crystal, symmetry, method, peak power factor with electrons at 600 K for 10 fs along the best axis [μW/(cm K²)], peak power factor with holes at 600 K for 10 fs along the best axis [μW/(cm K²)], conductivity mass with 10²¹ electrons per cm³ at 600 K [mₑ], conductivity mass with 10²¹ holes per cm³ at 600 K [mₑ], two-signed Seebeck coefficient at 600 K [μV/K]
ThCu2P2, "P-3m1, No. 164", DFT-r2SCAN, 55.9, 57.4, 0.46, 0.66, 57